Calculations on Al on Zr's site next to Sc on Hf's site in HfZrO4 in Pc (polar orthorhombic phase, Hf and Zr in alternate (001) planes, charge -1, spin 1/2, about C1 symmetry, nucleus: Zr with 7 O at 2.03 to 2.31 Å, 4.72 Å from the atom with the most spin) with r2SCAN on HSE06 geometries (remark: this charge is never the stable one; the isotropic part lacks core polarization; in a test radical the isotropic part was over 25% off the all-electron value) yield a b(⁹¹Zr) (axial hf coupling, A∥ = a + 2b) of -0.86 MHz.
Calculations on F on O's site next to interstitial F in monoclinic ZrO2 in P21/c (charge -1, spin 1/2, on the O site with 3 Zr at a mean 2.09 Å, about C1 symmetry, nucleus: Zr with 6 O at 2.03 to 2.30 Å and 1 F at 2.34 Å, 3.42 Å from the atom with the most spin) with PBEsol on HSE06 geometries (remark: hardly checked against measurements for such a metal; the orbital term is left out, and may be large; the isotropic part lacks core polarization) yield a b(⁹¹Zr) (axial hf coupling, A∥ = a + 2b) of -1.56 MHz.